Compound & Space group & Theory & max. NQR freq. (Br) [MHz] \\
\hline
elpasolite Cs2LiCeBr6 & - & r2SCAN+U & 27.2 \\
Fr2AgScBr6 & Fm-3m & r2SCAN+rVV10 & 68.2 \\